tetragonal ordered AlP$_{0.5}$As$_{0.5}$ (P$\bar{4}$m2), P$\bar{4}$m2 ordered phase, 67% dissimilar pairs | PBEsol | energy measured from that of the P$\bar{4}$m2 ordering with an unlike-pair fraction of 22%: 0.859 meV/atom